the reaction Ir(C2H4)2(acac)* → Ir(C2H4)2* + acac* on Ir(111) precovered with 23.0 B per nm² (1.61 nm² cell, acac: acetylacetonate) was studied in RPBE//rev-vdW-DF2 (remark: the layer has a lower arrangement that the search missed; the barrier may be too high, as the path starts above the reactants' lowest state; the search may have missed a lower arrangement of the layer; the saddle is mainly another motion than the bond's breaking), where its activation barrier from the adsorbed reactant equals 0.34 eV and its energy of the transition state relative to the gas-phase reactant equals -0.15 eV. the reaction Rh(CH2CHCH2)3* → Rh(CH2CHCH2)2* + CH2CHCH2* on Rh(211) precovered with 7.9 NH per nm² (1.78 nm² cell) was studied in rev-vdW-DF2 (remark: this method missed its lab check on clean surfaces' barriers; an adsorbed state may be short-lived), where its activation barrier from the adsorbed reactant equals 0.15 eV. Within r²SCAN+rVV10//rev-vdW-DF2, the elementary step Al(CH3)3* → Al(CH3)2* + CH3* over Mo(110) in the presence of 2.9 preadsorbed (CH3)3CN species per nm² (1.75 nm² cell) (remark: the same calculation in rev-vdW-DF2 missed its lab check on clean surfaces' barriers; an adsorbed state may be short-lived) is found to have an activation barrier from the adsorbed reactant of 0.20 eV. the reaction Ti(NH2)Cp2* → TiCp2(NH)* + H* on N/Ti-terminated TiN(100) was studied in r²SCAN+rVV10//rev-vdW-DF2 (remark: the same calculation in rev-vdW-DF2 missed its lab check), where its activation barrier from the adsorbed reactant equals 1.09 eV. Within RPBE//rev-vdW-DF2, the elementary step BH2N(C(CH3)(NCH3))(CH3)* → BHN(C(CH3)(NCH3))(CH3)* + H* on the (10-15) surface of ruthenium (remark: a lower, chelated state may have been missed) is found to have an activation barrier from the adsorbed reactant of 0.14 eV. Within optB88-vdW//rev-vdW-DF2, the reaction Ti(N(CH3)2)2Cl2* → Ti(CH3NCH2)(N(CH3)2)Cl2* + H* on Si-terminated C54-TiSi2(111) precovered with 3.7 N(CH3)2 per nm² (1.36 nm² cell) (remark: the same calculation in rev-vdW-DF2 missed its lab check on clean surfaces' barriers) is found to have an activation barrier from the adsorbed reactant of 1.55 eV and an energy of the transition state relative to the gas-phase reactant of 0.87 eV. splitting of chemisorbed CH3NH into adsorbed CH3N and a hydrogen adatom on Al-terminated Ni2Al3(10-11) was studied in rev-vdW-DF2 (remark: this method missed its lab check), where its activation barrier from the adsorbed reactant equals 1.51 eV. Within RPBE//rev-vdW-DF2, the reaction CH3C(CH2)NCH* → CH2C(CH2)NCH* + H* on Ni/Si-terminated NiSi(010) (axes b < a < c) is found to have an activation barrier from the adsorbed reactant of 1.12 eV.